DFT results

ωB97M-V//ωB97X-D3(BJ) run on gaseous Mn(EtCp)2, name: bis(ethylcyclopentadienyl)manganese (remark: a ground state's spin is unsure) finished: electronic energy of the sextet relative to the doublet = 0.11 eV
r2SCAN meta-GGA run on interstitial O at the Σ5 (210)[001] symmetric tilt grain boundary in fcc Cu, one O atom per 0.14 nm² of boundary, pulled along its normal at 0 K with the lateral lattice held, 30-site bicrystal 3.6 Å across at its narrowest with boundaries 12 Å apart (remark: not checked against measurements) finished: last normal stress before it first gives way = 0.8 GPa
ωB97M-V without VV10//ωB97X-D3(BJ) run on gaseous Ni(CNMe), name: (methyl isocyanide)nickel finished: permanent dipole moment = 1.91 D
r2SCAN meta-GGA run on amorphous In-Zn oxide (In:Zn = 2:1), O atom (bonded to 2 In and 1 Zn at 1.99 to 2.15 Å), defect-free, quenched sample 1 (remark: such values missed their lab check; a learned potential made the glass) finished: oxygen-17 quadrupolar coupling C_Q = 5.37 MHz, electric field gradient asymmetry parameter = 0.13
LAK ΔSCF on r²SCAN geometries run on amorphous Ga-Zn-O with Ga:Zn = 1:1, Zn atom (with a share of the trapped electrons; neighbours O at 1.98, 2.00 and 2.00 Å; nearest metal Ga at 2.33 Å; 4.2 Å from the defect) at interstitial H (charge -1; as a hydroxyl; nearest metals Zn at 2.3 Å, Ga at 2.3 Å, Ga at 2.5 Å, Ga at 3.2 Å and Zn at 3.3 Å) (remark: not checked against measurements; a learned potential made the glass; it may ionize in a larger cell; metals trap two of the electrons, and in HSE06 such forms are almost never as stable as charge +1; includes a lasting rearrangement of the glass; without the cell's charged background, about 0.2 eV higher per unit of positive charge) finished: Zn 2p core-level binding energy shift relative to the Zn average in the defect-free film = -0.64 eV
r²SCAN-D4//ωB97X-D3(BJ) run on dissociative attachment of a free electron to an isolated SeI molecule producing Se and I⁻ (remark: not checked against measurements) finished: thermochemical threshold at 0 K = -0.85 eV
ωB97M-V/SMD//B3LYP-D4 run on second intermediate in the aqueous cleavage of the Si-Si bond of SiH2-SiH2 in the ring SiH2(SiH2)3 (a cluster model of amorphous silicon) by HF, 3 further explicit waters, etchant at 1 mol/L, associative path; at this point: with the bond broken and a new group on the center finished: charge of the central Si in Knizia's intrinsic atomic orbital scheme = 0.89 e, leaving-silicon IAO charge = -0.31 e, bond order (Wiberg) of the new Si–F linkage = 0.58
LAK run on RhZn intermetallic (Pm-3m), r2SCAN structure finished: mean Fermi velocity vF = 8.08 ×10⁵ m/s
r²SCAN+rVV10 run on NiCl2(10-14) slab, ligand transfer Cl* + Si(CH3)3(NMe2) → NMe2* + SiCl(CH3)3, which hands NMe2 to a top Ni atom (originally bonded to 5 Cl), 1.44 nm² cell (remark: its electronic state is in doubt) finished: q_Bader(Ni, reacting atom) at the TS = 1.08 e, q_Bader(Cl, reacting atom) at the TS = -0.68 e, q_Bader(Si, reacting atom) at the TS = 2.85 e, q_Bader(N, reacting atom) at the TS = -1.08 e
LAK on r²SCAN geometries run on a-InGaZnO (In:Ga:Zn = 1:1:2), Zn atom (neighbours O at 1.91, 1.94 and 2.04 Å; H at 1.68 Å; nearest metal Zn at 2.72 Å; 1.68 Å from the defect) at an O vacancy holding one H (charge +1; as H on metal; the missing O was bonded to 1 In, 1 Ga and 2 Zn; nearest metals Zn at 2.0 Å, Zn at 2.0 Å, In at 2.2 Å, Ga at 2.5 Å and Zn at 3.4 Å) (remark: such values missed their lab check; a learned potential made the glass) finished: ⁶⁷Zn NMR quadrupolar coupling parameter C_Q = 20.2 MHz, electric field gradient asymmetry parameter = 0.38
r²SCAN+rVV10 run on tetragonal (P42/nmc) Hf0.5Zr0.5O2 with S on 6.25% of the anion sites, stress-free, one quasi-random Hf16Zr16O60S4 cell (remark: the tetragonal cell is distorted, and is tetragonal only on average) finished: density = 7.971 g cm⁻³, effective polar vibrational mode frequency = 232 cm^-1
ωB97M-V//r²SCAN+rVV10 run on ZrCl4 adsorbed on hydroxylated bixbyite In2O3(111), with 3.4 bridging OH per nm², coverage 0.56 per nm², reacted: split into ZrCl3 (on In and O) and Cl (on In), 1 Zr-Cl bond opened (remark: not checked against measurements; other products may be lower) finished: reactive chemisorption energy, gas-phase reference (negative = exothermic) = -3.69 eV
optB86b-vdW run on a 5-layer stack of WS2 in AbA BcB CbC BcB CaC stacking, sites lettered from the bottom, anions in capitals (remark: not checked against measurements) finished: valence band edge Ev relative to the vacuum above the top surface = -5.394 eV, conduction band edge Ec relative to the vacuum level on the upper side = -4.297 eV
DFT (PBEsol) run on perovskite SrTiO3, (001) film clamped to the lattice of SrNbO3, space group Ima2, pseudocubic axes a ≤ b (remark: not checked against measurements; omits the quantum motion that keeps real SrTiO3 non-polar) finished: mean polar displacement Δ_Ti along a = 0.149 angstrom, average polar displacement of Ti along b = 0.149 angstrom, site-averaged Ti polar displacement δc = 0.000 angstrom
transition-state theory on rev-vdW-DF2//r²SCAN+rVV10 run on amorphous Al2O3 surface with an OH density of 7.2 nm⁻², reaction [C6H6N]* + Mo(MeCp)(CO)2(NO) → [C6H6N]Mo(MeCp)(CO)(NO)* + CO (Mo(MeCp)(CO)2(NO) = dicarbonyl(methylcyclopentadienyl)(nitrosyl)molybdenum) at a full inhibitor layer of aniline (bound by aniline + OH* → C6H6N* + H2O; 4.5 per nm²), 1.11 nm² cell, gas at 10 Pa (remark: not checked against measurements; from a constrained structure, not a true saddle; one patch of a glass that a learned potential made; the final products' energy is unknown; the slab has a lower form; with estimated vibrations) finished: common logarithm of the net per-site reaction rate in s⁻¹ at 150 °C, competition from other reactions ignored = -55.9, common logarithm of the net per-site reaction rate in s⁻¹ at 250 °C, competition from other reactions ignored = -45.7, common logarithm of the net per-site reaction rate in s⁻¹ at 350 °C, competition from other reactions ignored = -38.8
LAK on r²SCAN geometries run on InGaZnO4 with an amorphous structure, In atom (neighbours O at 2.01, 2.07, 2.09 and 2.17 Å; nearest metal Ga at 3.34 Å; 3.97 Å from the defect) at interstitial H (charge 0; as H on metal; nearest metals Zn at 1.8 Å, Zn at 2.7 Å, Ga at 3.0 Å, Ga at 3.3 Å and Ga at 3.3 Å) (remark: a learned potential made the glass; this form is never the stable one in HSE06) finished: s-orbital spin population in the atom's PAW sphere = -0.001 electrons, on-site p spin magnetisation within the PAW radius = 0.000 electrons, on-site d spin population (PAW sphere) = 0.000 electrons
r²SCAN+rVV10 run on 2-atom Ir cluster adsorbed on Cl-passivated Si(100)-2×1, one Cl bonded to every dimer atom, lowest form found, including any reaction with the surface (remark: may include a change of the surface itself; an atom lies within the surface; it reacts with the surface, and a lower structure may well be missing) finished: d_min(Ir-Ir) in the cluster = 2.88 angstrom, nearest-neighbour distance to surface Si = 2.18 angstrom, Hirshfeld-partitioned net spin moment on the supported cluster = 0.0 Bohr magnetons, cluster/support interaction energy with the isolated cluster kept at its adsorbed geometry (positive for attraction) = 10.32 eV
rev-vdW-DF2 run on subsurface interstitial F under the Al(111) surface, 2.0 F atoms/nm², most stable site up to 2.15 Å deep finished: height h of F above the top atoms of the bare surface = -1.50 angstrom, shortest F–Al distance = 2.08 angstrom, net Bader charge of F = -1.12 e
r²SCAN+rVV10//rev-vdW-DF2 run on Ni(CO)* ⟶ Ni* + CO* dissociation on the mixed Al/Ni-terminated (110) facet of NiAl (remark: the same calculation in rev-vdW-DF2 missed its lab check) finished: energy barrier for the surface reaction from the adsorbed initial state = 0.65 eV
r²SCAN+rVV10 run on AlCl3 adsorbed on hydroxylated MgO(111), with 13.1 bridging OH per nm², coverage 1.09 per nm², intact finished: net charge of the adsorbed species by Bader partitioning = 0.07 e, adsorption-induced vacuum level shift = 3.91 eV
B3LYP-D4/C-PCM run on first transition state in the aqueous cleavage of the Hf-N bond of Hf(OH)3-NHHf(OH)3 (a cluster model of the oxidised surface of a nitride of Hf) by HF, 3 further explicit waters, etchant at 1 mol/L, a path on which the metal first binds the new group; at this point: Hf-F forms finished: Hf–N(leaving group) distance = 2.211 angstrom, imaginary-mode frequency νi (magnitude) = 89 cm^-1, Hf···F distance for the bond being formed = 2.947 angstrom, ∠(incoming group···central atom–leaving group) = 70 deg
HSE06 ΔSCF on r²SCAN geometries run on ordered Hf0.5Zr0.5O2 (Pc), Ag dopant on a Hf site (Ag_Hf), polar orthorhombic phase, Hf and Zr in alternate (001) planes, charge -3, atom: Hf with 7 O at 1.95 to 2.27 Å, 3.7 Å from the defect (remark: such values missed their lab check, which had only other elements; the frozen core may make Hf's shifts 10 to 20% too large) finished: Hf 4f core-level binding energy shift from the defect-free crystal = -0.66 eV
r2SCAN meta-GGA run on InAs:Cd (F-43m, [Cd] = 1.1×10²¹ cm⁻³, 6.25% of the In sublattice), periodic array of neutral dopants, at the undoped r2SCAN+rVV10 lattice, site symmetry -43m (remark: not checked against measurements) finished: interatomic distance from Cd averaged over its first nearest neighbors (1NN) = 2.622 angstrom, displacement of the Cd atom from its ideal lattice site = 0.00 angstrom, average bond length of the replaced host atom before doping = 2.634 angstrom
a collision-limit estimate on r²SCAN-D4//PBE0-D3(BJ) run on gas-phase reaction W(iPr)Cl5 → WCl5 + iPr (remark: not checked against measurements; spin-orbit coupling is treated only roughly) finished: upper limit of log10 k∞ (k∞ in s⁻¹) at 200 °C = 11.7, upper limit of log10 k∞ (k∞ in s⁻¹) at 300 °C = 13.0
rev-vdW-DF2 run on bare W(110), ordered monolayer of the alcohol C18H38O (R-OH → RO* + ½ H2, R = octadecyl), 4.04 molecules per nm², 2 per cell finished: number of gauche defects in the chains = 0 per cell, mean number of adsorbate–substrate bonds = 3 per molecule, avg. bond length, adsorbate O to substrate W = 2.21 angstrom
r2SCAN meta-GGA run on Ta impurity at the Ru(0001)/Ti(0001) CSL interface, one solute atom per 1.01 nm², matched at 16:13 surface cells, rotated by 13.9°, Ti strained by 2.2% and 2.2% (remark: this method missed its lab check; an idealized interface, with no sites tried inside the Ti; the conductor would break within itself first) finished: ΔW_sep per solute atom (Rice-Wang), solute on the Ru fracture surface, negative for embrittlement = -0.32 eV, change in ideal work of separation per area, solute remaining on the Ru surface = -0.05 J/m²
HSE06 on r²SCAN+rVV10 geometries run on cerium-doped HfO2 in the polar Pca2_1 phase, Ce on 12.5% of cation sites, (111) film at -2% biaxial strain, one quasi-random Hf28Ce4O64 cell (remark: not checked against measurements) finished: calculated bandgap energy (counting any defect levels) = 4.00 eV
PBE0-D3(BJ) run on gaseous Ni(CO)3(thf), thf: tetrahydrofuran finished: permanent dipole moment = 4.76 D, HOMO energy level = -6.61 eV, calculated ΔE_HOMO-LUMO = 5.17 eV, ZPE = 374.6 kJ mol⁻¹, entropy at 298 K and standard pressure = 504 J/(mol K), wavenumber of the strongest IR-active mode in the harmonic approximation = 2100 cm^-1
r²SCAN on r²SCAN+rVV10 geometries run on O-covered Mo(110) (0.50 ML, threefold sites, 2×1), surface O atom (bonded to 3 Mo, and to Si of the adsorbate; 0.1 Å above the adsorbate-free surface's top heavy atom) beside intact adsorbed SiF4, coverage 0.89 per nm² (remark: partly dissociated, with a bond stretched by over 18%; at best metastable, as a reacted form is lower) finished: ground-state QTAIM charge of O = -1.37 e, atoms-in-molecules (AIM) charge on O with the core vacancy present and its charge counted = -0.89 e
HSE06 hybrid DFT run on beta-trisilicon tetranitride (P6_3/m), O dopant on a N site (O_N), 2c (on the threefold axis) N site, charge -1 (remark: its small supercell probably lowers the symmetry) finished: on-site IFC of O (softest axis) = 7.4 eV/Å², on-site force constant of O along the intermediate principal axis = 16.4 eV/Å², O self-force constant along the stiffest principal axis = 49.0 eV/Å²
HSE06 on r²SCAN+rVV10 geometries run on Ta-substituted HfO2 in the non-polar orthorhombic Pbcn structure with 12.5% dopant and 3.12% compensating vacancies, both on the cation sublattice, stress-free, one quasi-random Hf27Ta4O64 cell (remark: not checked against measurements) finished: calculated bandgap energy (counting any defect levels) = 5.72 eV
DD-PBE0 run on interstitial H in non-crystalline Ga2O3, 180-atom sample no. 1 (remark: a learned potential made the glass; not checked against measurements) finished: depth of the (+1/-1) level below the conduction band edge with each charge state at its most stable site and only the hydride counted at -1 = 0.28 eV, E_CBM − ε(+1/-1), each charge state in its own ground-state site = 0.38 eV